Computed values

Within r²SCAN, the recoil ejection of ZnCl from the surface of rearranged form of amorphous InGaZnO4 with OH, then modified (added HCl: 3.4 per nm²) (kick along the outward normal to the group ZnCl as a whole, which has 2 Zn-O bonds to the surface and whose Zn lies 1.08 Å below the highest atom, 1.16 nm² cell at 0 K) (remark: a learned potential made the glass) is found to have a mean length of its Zn-O bonds to the surface (before the kick) of 1.90 Å, a Zn-Cl bond length within the group (before the kick) of 2.18 Å, a total Bader charge of the group (before the kick) of 0.58 e, a Bader charge of the kicked Zn (before the kick) of 1.24 e and a mean Bader charge of the O bonded to it (before the kick) of -1.28 e.